DFT results

Calculations on K5In4I9 (potassium indium iodide) (I4/mmm) with r2SCAN+rVV10 yield a formation energy per atom of -1.15 eV/atom.

With r²SCAN, we obtain for HfTi4N5 (hafnium titanium nitride) (I4/mmm) a magnetic moment of 0.00 μ_B/atom.

With r²SCAN, we obtain for MgTi4C2N3 (Immm) a magnetic moment of 0.00 μ_B/atom.

Calculations on the (211) face of intermetallic Pt2AuAl (P4/mbm) with r²SCAN yield an electron work function of 4.95 eV.

Calculations on the (031) surface of La3AlC (Imma) with r²SCAN yield a surface energy per unit area of 0.81 J/m^2.

With r2SCAN+U, we obtain for Co2Mn4O11 (C2/c) a density of 5.58 g/cm³ and a formation energy with respect to competing phases of 43 meV atom⁻¹.

With r²SCAN, we obtain for Sc2NbGaC2 (scandium niobium gallium carbide) (P63/mmc) a magnetic moment of 0.00 μ_B/atom.

Calculations on CuSc16Ti14N28 (copper scandium titanium nitride) (P2/m) with r²SCAN yield a magnetic moment of 0.00 μ_B/atom.

Calculations on Li2TeO4 (Pbcn) with r2SCAN+rVV10 yield a formation energy per atom of -1.72 eV/atom.

Calculations on InGaN2 (indium gallium nitride) (Pna21) with r²SCAN yield a bulk modulus B of 166 GPa.

With r²SCAN, we obtain for Hf3CTe (Cmcm) a formation energy per atom of -0.76 eV/atom.

With BEEF-vdW, we obtain for K3BiO3 (potassium bismuth oxide) (I-43m) a V/N of 23.5 Å3/atom.

With r2SCAN+rVV10, we obtain for Y6In3O2 (yttrium indium oxide) (I4/mmm) a density of 5.65 g/cm³, a formation energy with respect to competing phases of 87 meV atom⁻¹, a cohesive energy Ec of 5.12 eV/atom and an electronic DOS g(EF) of 0.40 per eV per atom.

With HSE06, we obtain for TiO(TeO3) (Pnma) a calculated band gap of 3.57 eV.

Calculations on PbCu16Be7Ge7SiTe32 (P1) with HSEsol yield a density of 6.04 g/cm³ and a formation energy with respect to competing phases of 21 meV atom⁻¹.

With r2SCAN+rVV10, we obtain for Sb7Te (C2/m) a magnetic moment of 0.00 μ_B/atom.

With HSE06, we obtain for Cu2ThTi2O7 (Cmcm) a calculated band gap of 1.88 eV.

Calculations on CoRh2Zn (P4/mmm) with r²SCAN yield a bulk modulus B of 209 GPa.

Calculations on Rb2RuBr6 (rubidium ruthenium bromide) (Fm-3m) with r2SCAN+rVV10 yield a bulk modulus B of 18 GPa.

Calculations on K2MgNiCu3F2 (P4/nmm) with r²SCAN yield a density of 4.57 g/cm³, a cohesive energy Ec of 3.63 eV/atom and an electronic DOS g(EF) of 0.262 per eV per atom.

Calculations on the (110) face of Sr3LuHfO5N (Cc) with r²SCAN (remark: may be polar) yield a surface energy per unit area of 1.21 J/m^2.

Calculations on a C dopant on a N site in orthorhombic LiMgN with the study of a defect (r2SCAN, against HSE06's band edges) yield a defect formation energy E_f (EF at midgap, most favorable chemical potentials) of 2.04 eV.

With r²SCAN, we obtain for Cs3WAsSe3 (Pnma) a calculated band gap of 1.62 eV.

Calculations on Rb4LiSn2VO7 (R3m) with r2SCAN+rVV10 yield a magnetic moment of 0.00 μ_B/atom.